Simulation summary

the reaction SiH4* + Cl* → SiH3* + HCl* on Si-terminated MnP-type RhSi(011) (axes b < a < c) precovered with 8.8 Cl per nm², 1.58 nm² cell by RPBE//rev-vdW-DF2 (remark: DFT didn't follow the whole path; it binds differently on the clean surface) -> transition-state energy relative to that on the clean surface, both referenced to the gas phase 1.71 eV
splitting of surface-bound CH₃CH₂I into surface-bound CH₃CHI and H on the rhodium (111) surface already carrying 1.9 cyclopentadienyl ligands per square nanometer, simulation cell of 1.57 nm² in the surface plane by rev-vdW-DF2 (remark: this method missed its lab check on clean surfaces' barriers; only an estimate, as no saddle converged; a reactant or product has no intact minimum; the clean surface's cell may differ in width; the clean surface's value is doubtful; further bonds break past the saddle) -> transition-state energy relative to that on the clean surface, both referenced to the gas phase 0.23 eV
WCl₆* + Si* → WCl₅* + SiCl* at the Si-terminated (112) facet of tetragonal WSi₂ with 14.5 Si per nm² already preadsorbed, simulation cell of 1.24 nm² in the surface plane by RPBE//rev-vdW-DF2 (remark: the surface itself rearranges; the search may have missed a lower arrangement of the layer) -> transition-state energy relative to that on the clean surface, both referenced to the gas phase 0.54 eV
reaction Ir(EtCp)(cod)* → Ir(cyclo[CCH2CH2CHCHCH2CH2CH])(EtCp)* + H* on Ir(111) precovered with 3.7 CO per nm², 1.61 nm² cell, cod: 1,5-cyclooctadiene by rev-vdW-DF2 (remark: this method missed its lab check on clean surfaces' barriers; it binds differently on the clean surface) -> transition-state energy relative to that on the clean surface, both referenced to the gas phase -0.05 eV
reaction AlH3(N(CH3)3)* → AlH3* + N(CH3)3* on Ru(0001) precovered with 3.1 Me-amd per nm², 1.59 nm² cell, Me-amd: N,N'-dimethylacetamidinate by optB88-vdW//rev-vdW-DF2 (remark: the same calculation in rev-vdW-DF2 missed its lab check on clean surfaces' barriers; the barrier may be too high, as the path starts above the reactants' lowest state; the clean surface's cell may differ in width) -> transition-state energy relative to that on the clean surface, both referenced to the gas phase 1.23 eV
reaction MoHCp(CO)3* → MoH(cyclo[CCHCHCHCH])(CO)3* + H* on Mo(110) precovered with 9.1 CO per nm², simulation cell of 1.75 nm² in the surface plane by RPBE//rev-vdW-DF2 (remark: the barrier may be too high, as the path starts above the reactants' lowest state; a lower path, on which other bonds change too, may exist; it binds differently on the clean surface) -> transition-state energy relative to that on the clean surface, both referenced to the gas phase 3.47 eV
the reaction SiH3N(CH3)2* → SiH2N(CH3)2* + H* on Si-terminated tetragonal MoSi2(112) precovered with 5.6 I per nm², 1.24 nm² cell by optB88-vdW//rev-vdW-DF2 (remark: the same calculation in rev-vdW-DF2 missed its lab check on clean surfaces' barriers; the surface itself rearranges; the layer rearranges into a higher form than its reference, and a lower one may exist; the search may have missed a lower arrangement of the layer; it binds differently on the clean surface) -> transition-state energy relative to that on the clean surface, both referenced to the gas phase 1.01 eV
the reaction Ti(N(CH3)2)2Cl2* → Ti(CH3NCH2)(N(CH3)2)Cl2* + H* on Si-terminated C54-TiSi2(111) precovered with 5.1 I per nm², 1.36 nm² cell by optB88-vdW//rev-vdW-DF2 (remark: the same calculation in rev-vdW-DF2 missed its lab check on clean surfaces' barriers; it binds differently on the clean surface) -> transition-state energy relative to that on the clean surface, both referenced to the gas phase 0.84 eV
the reaction Si3H8* → SiH3SiH2* + SiH3* on Ni/Si-terminated NiSi(111) precovered with 1.9 dmap per nm², 1.54 nm² cell, dmap: 1-dimethylamino-2-propoxide by rev-vdW-DF2 (remark: this method missed its lab check on clean surfaces' barriers; the layer has a lower arrangement that the search missed; getting through the layer probably has a higher barrier; only an estimate, as no saddle converged; the clean surface's cell may differ in width) -> transition-state energy relative to that on the clean surface, both referenced to the gas phase 0.02 eV
SiH₂I₂* → SiHI₂* + H* on Si-terminated IrSi(011) (b < a < c) with 8.9 Cl nm⁻² preadsorbed, simulation cell of 1.57 nm² in the surface plane by optB88-vdW//rev-vdW-DF2 (remark: the same calculation in rev-vdW-DF2 missed its lab check on clean surfaces' barriers; only an estimate, as no saddle converged; it binds differently on the clean surface) -> transition-state energy relative to that on the clean surface, both referenced to the gas phase 1.23 eV
reaction Si2H6* → 2 SiH3* on Co/Si-terminated CoSi(100) precovered with 1.9 (EtCp) per nm², simulation cell of 1.56 nm² in the surface plane by r2SCAN+rVV10//rev-vdW-DF2 (remark: the same calculation in rev-vdW-DF2 missed its lab check on clean surfaces' barriers; the barrier may be too high, as the path starts above the reactants' lowest state; a lower path, on which other bonds change too, may exist; the slab's lower magnetic state isn't used; the clean surface's value is doubtful; the clean surface's cell may differ in width) -> transition-state energy relative to that on the clean surface, both referenced to the gas phase 0.75 eV
the reaction HI* → H* + I* on Al/Co-terminated CoAl(110) precovered with 3.3 I per nm², 0.91 nm² cell by r2SCAN+rVV10//rev-vdW-DF2 (remark: the same calculation in rev-vdW-DF2 missed its lab check on clean surfaces' barriers; the saddle is mainly another motion than the bond's breaking; the slab's lower magnetic state isn't used; the clean surface's value is doubtful) -> transition-state energy relative to that on the clean surface, both referenced to the gas phase -0.16 eV
the reaction Ni(CH2CHCH2)(Cp)* → Ni(CH2CHCH2)* + (Cp)* on Si-terminated NiSi2(111) precovered with 15.6 Ni per nm², 1.15 nm² cell by rev-vdW-DF2 (remark: this method missed its lab check on clean surfaces' barriers; close to its periodic image, so may depend on the cell's size; it binds differently on the clean surface; the clean surface's value is doubtful) -> transition-state energy relative to that on the clean surface, both referenced to the gas phase -1.02 eV
decomposition of Al(CH₃)₃* to Al(CH₃)₂* + CH₃* on Cl-covered Al/Rh-terminated RhAl(110) at 5.9 Cl/nm², simulation cell of 1.01 nm² in the surface plane by rev-vdW-DF2 (remark: this method missed its lab check on clean surfaces' barriers; the layer rearranges into a higher form than its reference, and a lower one may exist; the clean surface's value is doubtful) -> transition-state energy relative to that on the clean surface, both referenced to the gas phase 0.78 eV
the reaction SiH2Cl2* → SiHCl2* + H* on Si-terminated CoSi2(111) precovered with 2.7 Me-amd per nm², 1.49 nm² cell, Me-amd: N,N'-dimethylacetamidinate by RPBE//rev-vdW-DF2 (remark: the layer has a lower arrangement that the search missed; the clean surface's cell may differ in width; the clean surface's value is doubtful; it binds differently on the clean surface) -> transition-state energy relative to that on the clean surface, both referenced to the gas phase 0.24 eV
reaction Cu(hfac)(cod)* → Cu(cyclo[CCH2CH2CHCHCH2CH2CH])(hfac)* + H* on Al-terminated θ-CuAl2(001) precovered with 1.6 hfac per nm², 1.83 nm² cell, cod: 1,5-cyclooctadiene, hfac: hexafluoroacetylacetonate by rev-vdW-DF2 (remark: this method missed its lab check on clean surfaces' barriers; the barrier may be far too high, as the path may not begin at the reactant's lowest pose; the surface itself rearranges; the layer rearranges into a higher form than its reference, and a lower one may exist; it binds differently on the clean surface) -> transition-state energy relative to that on the clean surface, both referenced to the gas phase 0.80 eV
reaction Ru(dmbd)(CO)3* → Ru(dmbd)(CO)2* + CO* on Al-terminated RuAl(100) precovered with 4.3 C2H5 per nm², 1.61 nm² cell, dmbd: 2,3-dimethylbutadiene by r2SCAN+rVV10//rev-vdW-DF2 (remark: the same calculation in rev-vdW-DF2 missed its lab check on clean surfaces' barriers; the saddle has no imaginary mode on a rigid slab; it binds differently on the clean surface) -> transition-state energy relative to that on the clean surface, both referenced to the gas phase 0.95 eV